Simulation summary

When Cd3Na2S6 (space group P-4m2) is calculated with QSGW, the QSGW direct band gap is 2.32 eV.

We ran QSGW on Sc2Pd3S6 (space group Im-3m) and found that its QSGW direct band gap is 3.01 eV.